Computed values

ThTe₂I₂ [P1̄]
functional: DFT-r2SCAN
electron effective mass for density of states calculations: 2.50 m_0
largest principal value of the conduction-band effective mass tensor: 4.02 m_0
hole density-of-states effective mass (r2SCAN): 3.86 m_0
smallest principal effective mass of holes: 0.85 m_0
hole effective mass in the heaviest direction: 21.7 m_0
r2SCAN hole effective mass averaged in the layer plane: 2.58 m_0

Ge5Te4S [R3m]
functional: r2SCAN+D4
electron effective mass for density of states calculations: 0.94 m_0
minimum CB to CB+1 separation ΔE_min around the CBM: 0.26 eV
lightest principal electron mass: 0.11 m_0
largest principal value of the conduction-band effective mass tensor: 0.36 m_0
CB to CB+1 separation ΔE at the CBM k-point: 0.46 eV
hole DOS mass: 1.84 m_0